With TM, we obtain for Ru₂IrRhCo₅Pt in Cm (remark: doubtful: it includes the strain energy of another functional's geometry) a ΔE_f of 0.12 eV/atom.